N12-SX predicts that the (100) MgSrBaAs$_{2}$ surface (Cmc2$_{1}$) (9.0 Å thick film) has a calculated E$_{g}$^dir of 1.165 eV.
SevenNet-0 (machine-learned potential) predicts that a neutral B interstitial in Ta5NbC6 (P-3m1) (48-atom cell, from the pure elements) has an E$_{f}$ of 2.25 eV.
HSE12s predicts that a (100)-cut slab of Pd$_{3}$W (t$_{film}$ ≈ 9 Å, surface ∥ parent {0001}_hex, Au replacing the outermost Pd) has a calculated bandgap energy of 0.00 eV.
DFT-r2SCAN predicts that Cd4TeS2Se (Cm) has a mean atomic volume of 28.6 Å^3/atom.
DFT-HSE06 gives the (100) surface of CaAuIn (Pnma) (14.6 Å film) a density of states within about 0.2 eV of the Fermi energy of 0.400 states/eV per atom.
DFT-PBEsol predicts that Li2YLuF8 (I-4) has a mean clamped-ion dielectric constant of 2.380, a direction-averaged n(0) of 1.543 and an optical birefringence (extraordinary minus ordinary) of 0.033.
DFT-r2SCAN predicts that Sc substituting for Hf in HfGe2 (P3212) (1 in 9) has a substitution energy E$_{sub}$ of 0.08 eV.
DFT-r2SCAN predicts that Rh$_{12}$ZrHfSc$_{2}$ (I4/mmm) has a crystal density of 11.04 g/cm^3, an average nearest-neighbor distance of 2.756 angstrom, a unit-cell parameter a of 7.828 angstrom, a lattice constant c of 7.825 angstrom, a mean interatomic distance between zirconium and its 12 nearest neighbouring atoms of 2.776 angstrom and a mean interatomic distance between hafnium and its 12 nearest neighbouring atoms of 2.758 angstrom.
DFT-HSE06 predicts that the Y$_{\mathrm{i}}$[0] defect in NiHfY (P4/nmm) (relative to the pure elements, supercell of 24 atoms) (remark: doubtful: it includes the strain energy of another functional's geometry) has an E$_{f}$ of 2.36 eV.
DFT (LDA) gives the (11$\bar{2}$0) Zn$_{3}$CdS$_{2}$Te$_{2}$ surface (P3m1) (8.3 Å thick film) an IP of 5.74 eV.
DFT-r2SCAN predicts that a (101)-cut slab of Bi$_{2}$AuY (film thickness ca. 8 Å, Miller indices {112} referred to the underlying tetragonal lattice) has a calculated bandgap energy of 0.00 eV.
DFT-PBEsol gives a neutral B interstitial in In3Sn (P4/mmm) (32-atom cell, In-rich) (remark: doubtful) an E$_{f}$ of 2.08 eV.